SbVSe4 (P-6m2), spins ferromagnetic | SCAN (remark: doubtful: it includes the strain energy of another functional's geometry) | formation energy from the elements -0.28 eV per atom
B₄N₃P (Imm2, #44) | PET-OMat-S+D3(BJ) (machine-learned potential) | formation energy from the elements -0.54 eV per atom
LiSc (P4/nmm, #129), ordering with P4/nmm symmetry, 50% of pairs unlike | GGA-PBEsol | formation energy from the elements 0.18 eV per atom
HfNbC₂ (Imma, #74) | BLYP (remark: doubtful: it includes the strain energy of another functional's geometry) | formation energy from the elements -0.87 eV per atom
ordered Zr₀.₅Ti₀.₅N (P-6m2, #187) | LDA | formation energy from the elements -2.04 eV per atom
Y₂AsPO₈ (I-4m2, #119) | PW91 (remark: doubtful: it includes the strain energy of another functional's geometry) | formation energy from the elements -2.71 eV per atom
CaCl2-type VO₂ | PW91 (remark: doubtful: it includes the strain energy of another functional's geometry) | formation energy from the elements -2.35 eV per atom; vs lab value: V2O4 (P21/c): formation enthalpy = -342 kcal/mol, or -2.47 eV/atom (298 K)
Sc4InN5 (R-3m) | rSCAN (remark: doubtful: it includes the strain energy of another functional's geometry) | formation energy from the elements -1.74 eV per atom